r²SCAN predicts that Rb2ZrClI5 [I4mm] (remark: doubtful) has a harmonic mean of the directional hole effective masses of 0.757 m₀.